Simulation summary

* cubic Cl6 Cs2 Mn1 [Fm-3m, cubic], neutral V_Cl, 36-atom simulation cell: r²SCAN+rVV10 cell spin magnetic moment 13 Bohr magnetons, maximum spin magnetic moment on a single atom 3.666 Bohr magnetons
* reidite (ZrSiO4) [I41/a], Cu substituting for Zr, 1 in 8: TM cell spin magnetic moment 2.999 Bohr magnetons, maximum spin magnetic moment on a single atom 0.914 Bohr magnetons
* FeSO4F [C2/c], Br substituting for O (site 1 of 2), 1 in 16: DFT-PBEsol (remark: not the ground state) cell spin magnetic moment 19 Bohr magnetons, maximum spin magnetic moment on a single atom 3.868 Bohr magnetons
* triclinic Bi1 Ga1 Se3 [P-1, triclinic], neutral V_Ga, 30-atom simulation cell: DFT-PBEsol (remark: doubtful: the moment doesn't fit the electron count, so bands are partly filled on this k-mesh) cell spin magnetic moment 0.881 Bohr magnetons, maximum spin magnetic moment on a single atom 0.155 Bohr magnetons
* tetragonal SrHfO3 [I4/mcm], Ta substituting for Sr, 1 in 8: LDA (VWN) cell spin magnetic moment 3 Bohr magnetons, maximum spin magnetic moment on a single atom 1.564 Bohr magnetons
* monoclinic Au1 Li5 O4 [C2/m, monoclinic], P_O, site fraction 1/16: BEEF-vdW cell spin magnetic moment 1 Bohr magnetons, maximum spin magnetic moment on a single atom 0.338 Bohr magnetons
* InAl5P5Sb [Cm], neutral P vacancy (site 3 of 5), 36-atom cell: DFT (LDA) (remark: doubtful: the k-mesh, or the interpolation on it, may be too coarse) cell spin magnetic moment 0.440 Bohr magnetons, maximum spin magnetic moment on a single atom 0.031 Bohr magnetons
* Mn2CoSb [F-43m], neutral Sb vacancy, 32-atom cell: optPBE-vdW (remark: doubtful) cell spin magnetic moment 45.85 Bohr magnetons
* orthorhombic Ca2SnO4 (calcium orthostannate) [Pbam, orthorhombic], Mn_Ca, site fraction 1/8: optB86b-vdW+U cell spin magnetic moment 5.001 Bohr magnetons, maximum spin magnetic moment on a single atom 4.629 Bohr magnetons
* tetragonal Ge1 O8 Zr3 [I-42m, tetragonal], As_Ge, site fraction 1/4: DFT-r2SCAN cell spin magnetic moment 1 Bohr magnetons, maximum spin magnetic moment on a single atom 0.173 Bohr magnetons
* rhombohedral ordered In0.5Ga0.5P [R-3m, rhombohedral], Cd_In, site fraction 1/8: r²SCAN+D3(BJ) (remark: doubtful: the moment doesn't fit the electron count, so bands are partly filled on this k-mesh) cell spin magnetic moment 0.519 Bohr magnetons, maximum spin magnetic moment on a single atom 0.049 Bohr magnetons
* orthorhombic GaTaO4 (gallium tantalate) [Cmmm, orthorhombic], F_O (next to 1 Ga and 2 Ta), site fraction 1/16: r²SCAN+D3(BJ)-ATM cell spin magnetic moment 1 Bohr magnetons, maximum spin magnetic moment on a single atom 0.194 Bohr magnetons
* cubic Co1 Ge1 Mn1 Ti1 [F-43m, cubic], neutral Co_Ge, 32-atom simulation cell: optPBE-vdW (remark: doubtful: the moment doesn't fit the electron count, so bands are partly filled on this k-mesh) cell spin magnetic moment 4.778 Bohr magnetons, maximum spin magnetic moment on a single atom 1.835 Bohr magnetons
* monoclinic Al1 In3 N6 Sc2 [Cm, monoclinic], neutral N_i, 24-atom simulation cell: WC (remark: doubtful: the moment doesn't fit the electron count, so bands are partly filled on this k-mesh) cell spin magnetic moment 0.875 Bohr magnetons, maximum spin magnetic moment on a single atom 0.297 Bohr magnetons
* In3Ga5Se8 [P3m1], Pb substituting for Ga (site 4 of 5), 1 in 15: r²SCAN+rVV10 (remark: doubtful) cell spin magnetic moment 0.333 Bohr magnetons, maximum spin magnetic moment on a single atom 0.046 Bohr magnetons
* KLaIn2Cl6 [R3], neutral Cl vacancy (site 1 of 2), 30-atom cell: DFT-r2SCAN cell spin magnetic moment 1 Bohr magnetons, maximum spin magnetic moment on a single atom 0.153 Bohr magnetons
* rhombohedral Cl2 Mg2 Te1 [R-3m, rhombohedral], Bi_Te, site fraction 1/7: r²SCAN+D4 (remark: doubtful: the moment doesn't fit the electron count, so bands are partly filled on this k-mesh) cell spin magnetic moment 0.559 Bohr magnetons, maximum spin magnetic moment on a single atom 0.144 Bohr magnetons
* tetragonal PbTiO3 [P4mm], As substituting for Ti, 1 in 8: DFT (LDA) cell spin magnetic moment 1 Bohr magnetons, maximum spin magnetic moment on a single atom 0.238 Bohr magnetons
* cubic strontium titanate, As_Ti, site fraction 1/8: DFT-r2SCAN (remark: doubtful) cell spin magnetic moment 0.333 Bohr magnetons, maximum spin magnetic moment on a single atom 0.062 Bohr magnetons
* orthorhombic ordered HgSe0.75Te0.25 [Pmn21, orthorhombic], neutral V_Hg (site 1 of 3), 32-atom simulation cell: rMS-RPBEl (remark: doubtful: the moment doesn't fit the electron count, so bands are partly filled on this k-mesh) cell spin magnetic moment 1.203 Bohr magnetons, maximum spin magnetic moment on a single atom 0.062 Bohr magnetons
* tetragonal Al2 S1 Se2 [I41md, tetragonal], As_S, site fraction 1/6: DFT (LDA) cell spin magnetic moment 1.001 Bohr magnetons, maximum spin magnetic moment on a single atom 0.341 Bohr magnetons
* Sr2GeSe4 [Ama2], Bi substituting for Se (3-fold site), 1 in 16: DFT (LDA) cell spin magnetic moment 0.999 Bohr magnetons, maximum spin magnetic moment on a single atom 0.420 Bohr magnetons
* gamma-TeO2 [P212121], H substituting for O (next to 1 Te), 1 in 16: DFT-PBEsol cell spin magnetic moment 0.999 Bohr magnetons, maximum spin magnetic moment on a single atom 0.238 Bohr magnetons
* wurtzite cadmium selenide, Mo_Cd, site fraction 1/18: TASK (remark: doubtful) cell spin magnetic moment 0.042 Bohr magnetons, maximum spin magnetic moment on a single atom 0.023 Bohr magnetons